Simulation summary

We ran r2SCAN on AgGaGeO4 [R3c] and found that its hydrostatic piezoelectric strain constant is 3.0 pC/N, its algebraically smallest principal piezoelectric strain constant under a polar-axis field is -2.64 pC/N, its maximum shear piezoelectric coefficient is 13.2 pC/N and its max. thickness-shear k² is 6.9 %.
We ran r2SCAN on Mg2VN3 [Cmc21, No. 36] and found that its hydrostatic piezoelectric strain constant is 8.5 pC/N, its algebraically smallest principal piezoelectric strain constant under a polar-axis field is -13.8 pC/N, its maximum shear piezoelectric coefficient is 36.5 pC/N and its max. thickness-shear k² is 21.9 %.
We ran r2SCAN on zinc-blende MgSe [F-43m] and found that its hydrostatic piezoelectric strain constant is 0.0 pC/N, its maximum shear piezoelectric coefficient is 8.4 pC/N, its max. thickness-shear k² is 3.0 % and its clamped piezoelectric film sensing FoM is 3.7 GV/m.
We ran r2SCAN on Na2CdGeO4 [I-4, No. 82] and found that its hydrostatic piezoelectric strain constant is 0.0 pC/N, its maximum shear piezoelectric coefficient is 35.5 pC/N and its max. thickness-shear k² is 19.6 %.
When Cd2ZnS3 [Imm2] is calculated with r2SCAN, the hydrostatic piezoelectric strain constant is 0.2 pC/N, the algebraically smallest principal piezoelectric strain constant under a polar-axis field is -3.41 pC/N, the maximum shear piezoelectric coefficient is 8.6 pC/N and the max. thickness-shear k² is 2.8 %.
We ran r2SCAN on NaNO2 [Imm2] and found that its hydrostatic piezoelectric strain constant is 1.9 pC/N, its algebraically smallest principal piezoelectric strain constant under a polar-axis field is -0.84 pC/N, its maximum shear piezoelectric coefficient is 22.0 pC/N and its max. thickness-shear k² is 6.5 %.
We ran r²SCAN+rVV10 on wurtzite ZnTe [P63mc] and found that its hydrostatic piezoelectric strain constant is 0.7 pC/N, its algebraically smallest principal piezoelectric strain constant under a polar-axis field is -0.2 pC/N, its maximum shear piezoelectric coefficient is 0.87 pC/N and its max. thickness-shear k² is 0.0 %.
When Sm3GaO6 [Cmc21, No. 36] is calculated with r2SCAN, the hydrostatic piezoelectric strain constant is 0.5 pC/N, the algebraically smallest principal piezoelectric strain constant under a polar-axis field is -0.94 pC/N, the maximum shear piezoelectric coefficient is 6.4 pC/N and the max. thickness-shear k² is 1.6 %.